Calculated properties

Formula	Space group	Case	Method	Remark	Result
HfAl2O5 (amorphous)	-	one Ne atom, at one cell's bottleneck, in a ring of 3 Al, 1 Hf and 4 O atoms, centred 2.01 Å from the nearest atom of the undisturbed glass, closest contact Ne to O 2.18 Å	rev-vdW-DF2 on r²SCAN+rVV10 geometries	not checked against measurements; a learned potential made the glass; bonds of the glass change	activation energy of permeability (peak of the lowest-barrier path across the glass, gas-phase reference) 2.60 eV; migration energy E_m (deepest site to the peak of the lowest-barrier path across the glass) 2.23 eV
Ni3Si	Pm-3m	helium trapped by the nickel vacancy	r²SCAN+rVV10 on rescaled r²SCAN geometries	not checked against measurements	log10 of the vacancy-to-host-atom ratio at which half of the helium is trapped at 100 °C -40.7; log10 of the vacancy-to-host-atom ratio at which half of the helium is trapped at 400 °C -22.5; log10 of the vacancy-to-host-atom ratio at which half of the helium is trapped at 800 °C -14.0
AuAl2	Fm-3m	Ca migration by the vacancy mechanism, on Al's site, paired with a vacancy of Al	optB86b-vdW on r²SCAN geometries	not checked against measurements; may not be converged with the cell's size	vacancy–solute binding energy, positive for attraction 0.69 eV
orthorhombic PbZrO3	-	substitutional Li impurity at the Pb site, lattice site 4g, 4 bonds to O averaging 2.50 Å	DD-RSH-CAM	-	nearest-neighbour Li–O distance, charge state +3 1.96 angstrom; Li dopant offset from the lattice site at q = +3 0.78 angstrom; nearest-neighbour Li–O distance, charge state -1 1.91 angstrom; Li dopant offset from the lattice site at q = -1 0.86 angstrom